Calculated properties

* Cs$_{2}$AgAuCl$_{6}$ (space group No. 139), (100) face, 7.2 Å film: HISS+SOC electron affinity 4.6 eV
* Ba$_{2}$Rh$_{3}$IrSn$_{4}$ (space group No. 115), neutral native iridium interstitial (Ir$_{\mathrm{i}}$), 30-atom cell, from the pure elements: DFT-r2SCAN defect formation energy 1.7 eV